r2SCAN+U run on RbCuCoF7 (#6) finished: maximum atomic magnetic moment μ_max = 3.05 μ_B, μ_0M_s = 0.00 T
r2SCAN run on LiUOsO6 (#146) finished: maximum atomic magnetic moment μ_max = 1.21 μ_B, μ_0M_s = 0.00 T, energy gain of the FM state over the most stable alternative spin configuration = -67.6 meV per magnetic atom